First-principles data

aqueous [Rh(OH)4(H2O)2]⁻, octahedral, singlet | B3LYP-D4/C-PCM with 12 explicit outer waters | mean Rh–O(hydroxo) distance 2.038 Å | mean bond length ⟨Rh–O<sub>w</sub>⟩ 2.122 Å | average hydrogen-bond number ⟨N<sub>HB</sub>⟩ (donor: solute, acceptor: outer waters) 6.7 | mean number of H-bonds accepted by the solute from the outer waters 8.7